{"compound": "monoclinic Ga₂O₃", "system": "Si dopant on a Ga site paired with a Li dopant on a Ga site, C1-symmetric defect at the 4-fold Ga site, q = 0", "method": "RPBE at r2SCAN's lattice", "mean Si–O distance (defect Si to 2 O neighbours) [Å]": 1.638}
{"compound": "chlorine adatom on ruthenium (101̄0)", "method": "RPBE", "remark": "not checked against measurements; the program warned about an electronic state; the slab's magnetism may be an artefact", "adatom binding energy relative to the free atom (negative = bound) [eV]": -3.511}
{"compound": "amorphous Ga-Zn-O with Ga:Zn = 5:1", "system": "O atom (bonded to 2 Ga and 1 Zn; 3.05 Å from the defect) at an O vacancy holding two H (charge +2; as one H on metal and a hydroxyl; the missing O was bonded to 3 Ga; nearest metals Ga at 1.8 Å, Ga at 1.8 Å, Ga at 2.5 Å, Ga at 3.3 Å and Ga at 3.4 Å)", "method": "r2SCAN meta-GGA", "remark": "such values missed their lab check; a learned potential made the glass", "¹⁷O quadrupolar coupling constant C_Q [MHz]": 5.33, "asymmetry parameter of the nuclear quadrupole interaction": 0.71}
{"compound": "RuF₅···Si₂Cl₆ precursor complex on the gas-phase silylation pathway to Ru(SiCl₃)F₄ + SiCl₃F", "system": "on the quartet potential energy surface", "method": "ωB97X-D3(BJ)", "entropy change from the isolated reactants at 298 K and 1 bar [J/(mol K)]": -173.5, "Ru–Cl distance for the extra bond between the two reactants [Å]": 2.48, "Ru–Cl Mayer BO (additional inter-reactant bond)": 0.53, "sum of Hirshfeld charges on the atoms of the first reactant [e]": -0.22, "sum of atomic spin populations over the first reactant": 2.99}
{"compound": "RhSi", "space_group": "Pnma", "system": "Cl trapped at a vacancy of Si", "method": "r2SCAN meta-GGA", "remark": "not checked against measurements", "common logarithm of the vacancy content per matrix atom that puts half of the Cl in Cl–vacancy complexes at 100 °C": -69.2, "common logarithm of the vacancy content per matrix atom that puts half of the Cl in Cl–vacancy complexes at 400 °C": -38.5, "common logarithm of the vacancy content per matrix atom that puts half of the Cl in Cl–vacancy complexes at 800 °C": -24.2}
{"compound": "the aqueous cleavage of the Si-O bond of Si(OH)2-O in the ring Si(OH)2O(SiH2O)4 (a cluster model of SiO2) by HF2⁻", "system": "3 further explicit waters, etchant at 1 mol/L, associative path", "method": "PBE0-D3(BJ)/SMD//B3LYP-D4", "remark": "this method missed its lab check", "free energy of the adduct intermediate relative to the isolated reactants at 25 °C [kJ/mol]": 22.7}
{"compound": "Au on Si's site near the interface of pseudomorphic Si0.75Ge0.25 on Si(001)", "system": "in Si₀.₇₅Ge₀.₂₅, 2.1 Å from interface 1, bonded to 4 Si atoms", "method": "HSE06 hybrid DFT", "remark": "one site in one model", "total spin magnetic moment (q = -1) [μB]": 0.00, "Au–Si bond length, the shortest bond of the Au atom, in charge state -1 [Å]": 2.384, "IAO partial charge on Au (charge state -1) [e]": 0.65}
{"compound": "β-Si₃N₄(0001) (OH: 6.0 nm⁻², NH: 6.0 nm⁻²)", "system": "etch step (*N)2Si(OH)2 + H2O(g) + H2O(g) → (*N)Si(OH)3 + *NH + H2O(g) (H2O breaking the Si-N back bond, with a second H2O as the proton's relay; once the site has reacted with 1 H2O; the site also has a dative bond to *NH2), simulation cell of 1.50 nm²", "method": "HSE06-D3(BJ)//r2SCAN+rVV10", "remark": "r2SCAN+rVV10 missed its lab check on barriers; a higher saddle may lie on the way; includes the relief of any strain from the step before; the saddle covers only part of the step; the surface is metastable, as it has a lower form", "activation energy Ea with respect to the adsorbed reactant state [eV]": 1.45, "energy of the transition state with respect to the infinitely separated reactants [eV]": 0.25, "reverse barrier from the adsorbed products [eV]": 0.48}
{"compound": "Zn-Ti co-doped wurtzite Al₀.₆₇Sc₀.₃₃N with 8.33% Zn and 8.33% Ti on the cation sites", "system": "zero external stress, single Al₂₄Sc₁₆Ti₄Zn₄N₄₈ SQS cell, concerted ferroelectric switching via layered hexagonal geometry", "method": "r2SCAN meta-GGA", "remark": "not checked against measurements", "ferroelectric switching barrier [meV per formula unit]": 56.4, "energy of the switched state relative to the initial state, with the dopant sites unchanged [meV per formula unit]": 10.8, "half the switched polarization along c [μC/cm2]": 104.2}
{"compound": "Pd on Zr's site in amorphous Ru50Zr50", "system": "mean over sites", "method": "RPBE on r2SCAN geometries", "remark": "not checked against measurements; a learned potential made the glass; only 1 site gave a value; sites were chosen for an easy hop of the host's atom", "energy gained on bringing a Zr vacancy from far away to a neighbouring site [eV]": 0.06}
{"compound": "antiferrodistortive SrTiO₃", "system": "Ag dopant on a Ti site, M_tot = 1 μ_B at q = 0, M_tot = 2 μ_B at q = -1", "method": "r2SCAN meta-GGA", "remark": "one charge is never the lowest (negative U); depends on the cell's size; may include a distortion of the host itself", "ΔQ (0/-1) [amu^½ Å]": 1.91, "maximum ionic displacement between the 0 and -1 charge states [Å]": 0.12}
{"compound": "a-InGaZnO₄", "system": "Ga atom (bonded to 4 O; 3.53 Å from the defect) at an O vacancy holding one H (charge -1; as H on metal; the missing O was bonded to 3 In; nearest metals In at 1.7 Å, In at 1.8 Å, In at 2.2 Å, Zn at 3.1 Å and In at 3.2 Å)", "method": "r2SCAN meta-GGA", "remark": "such values missed their lab check; a learned potential made the glass; it may ionize in a larger cell; metals trap two of the electrons, and in HSE06 such forms are almost never as stable as charge +1", "⁷¹Ga quadrupolar coupling constant C_Q [MHz]": 14.2, "asymmetry parameter of the nuclear quadrupole interaction": 0.07}